{"compound": "Sr2CaV2O8", "space_group": "R-3m", "method": "HSE", "high-frequency dielectric constant": 3.49, "RI": 1.87, "birefringence δ": 0.018, "below-gap reflectance": 0.092, "electronic part of the polarisability (αel) [Å³ per formula unit]": 19.3}
{"compound": "Ba₃Dy₄O₉", "space_group": "R32, no. 155", "method": "r²SCAN", "remark": "signs depend on the cell's orientation", "piezoelectric stress coefficient e11 [C/m²]": 0.04, "piezoelectric stress coefficient e14 [C/m²]": -0.18}
{"compound": "Sn₃O₄", "space_group": "P4₂/mbc, no. 135", "method": "r²SCAN", "average ħω_LO [meV]": 55}
{"compound": "Sr₂Sn", "space_group": "Pnma, no. 62", "system": "mobile holes (h⁺)", "method": "HSE06 + spin-orbit coupling", "Seebeck coefficient (1e+18 cm⁻³ doping, 600 K) [μV/K]": 500, "Seebeck coefficient (1e+19 cm⁻³ doping, 600 K) [μV/K]": 336, "Seebeck coefficient (1e+20 cm⁻³ doping, 600 K) [μV/K]": 158, "Seebeck coefficient (1e+21 cm⁻³ doping, 600 K) [μV/K]": 41}
{"compound": "RhSnSbO₆", "space_group": "P4₂nm, no. 102", "system": "mobile holes (h⁺)", "method": "HSE06 + spin-orbit coupling", "remark": "The holes are so heavy that they may hop rather than move in bands, which the calculation assumes", "maximum S²σ/τ at 300 K [×10¹⁰ W/(m K² s)]": 14, "maximum S²σ/τ at 600 K [×10¹⁰ W/(m K² s)]": 17, "maximum S²σ/τ at 900 K [×10¹⁰ W/(m K² s)]": 17}
{"compound": "CaGeSiO₅", "space_group": "C2/c, no. 15", "method": "r²SCAN", "mass-specific isochoric heat capacity at 298 K [J g⁻¹ K⁻¹]": 0.613}
{"compound": "ordered GaSb₀.₅P₀.₅", "space_group": "I4̄2d, no. 122", "system": "at 300 K", "method": "r²SCAN", "median mean free path of heat carriers [nm]": 290, "median heat-carrier speed [km/s]": 2.4, "median relaxation time of heat-carrying phonons [ps]": 120}
{"compound": "HgMoO₄", "space_group": "C2/c, no. 15", "method": "r²SCAN", "% change in a per 1% change in cell volume": -0.09, "percentage b-axis strain at 1% volumetric strain": 0.69, "percentage change in lattice constant c for a volume change of 1%": 0.24}